## a-InGaZnO (In:Ga:Zn = 4:2:3), O atom (bonded to 1 Ga and 2 Zn; 2.71 Å from the defect) at an O vacancy holding one H (charge -1; as H on metal; the missing O was bonded to 2 In and 1 Zn; nearest metals In at 1.7 Å, In at 2.1 Å, Zn at 2.1 Å, In at 3.4 Å and In at 3.5 Å)
HSE06 on r²SCAN geometries results
remark: such values missed their lab check; a learned potential made the glass; metals trap two of the electrons, and in HSE06 such forms are almost never as stable as charge +1
¹⁷O C_Q: 4.55 MHz

## cubic CaAu5 in No. 216, structure optimized with r2SCAN
HSE results
specific Sharvin conductance, (001) plane: 0.380 ×10¹⁵ S/m²
specific Sharvin conductance, (110) plane: 0.383 ×10¹⁵ S/m²
specific Sharvin conductance, (111) plane: 0.384 ×10¹⁵ S/m²